At the r2SCAN ΔSCF on r2SCAN+rVV10 geometries level, a surface Hf atom (bonded to 6 O, and to N of the adsorbate; 1.5 Å below the adsorbate-free surface's top heavy atom) beside intact adsorbed NEt3 on hydroxylated monoclinic HfO2(-111), with 2.3 terminal OH and 2.3 bridging OH per nm² (coverage 0.76 per nm²) (remark: its lab check passed, but had no case like this; less sure for a transition metal in a compound) shows a binding energy offset of the hafnium 4f7/2 photoemission peak from the substrate's own peak of 0.23 eV, a Hf 4f7/2 CLS in the initial-state approximation, relative to the substrate peak of 0.22 eV and a Hf 4f7/2 XPS shift due to final-state effects, measured from the substrate's own peak of 0.01 eV.
At the HSE06 ΔSCF on r2SCAN+rVV10 geometries level, a Hf atom (in C7H11HfO2; bonded to 2 O and 5 C, and to O of the surface) of the adsorbed product of the step O-Hf(MeCp)2(OMe)* + H2O → O-Hf(MeCp)(OH)(OMe)* + MeCpH (earlier: Hf(MeCp)2Me(OMe) binds at O-H and loses Me as CH4) on low-cristobalite SiO$_2$ (101) facet terminated by single silanols at 4.9/nm² (coverage 0.61 per nm²) (remark: not checked against measurements; the product may have lower forms; less sure for a transition metal in a compound) shows a core-level Hf 4f7/2 binding-energy shift (relative to Hf bonded to O and 11 C in gaseous Hf(MeCp)2Me(OMe)) of 1.41 eV.